Simulation summary

Crystal; Symmetry; System; Theory; Quadrupole coupling eQVzz/h of ⁶⁷Zn [MHz]; Net spin on the atom (in its Voronoi cell) [electrons]
wurtzite ZnO; P63mc; Cu on Zn's site next to Mg on Zn's site, charge 0, spin 1/2, about C1 symmetry, nucleus: Zn with 4 O at 1.96 to 1.99 Å, 3.17 Å from the atom with the most spin; r²SCAN on HSE06 geometries; 5.17; 0.002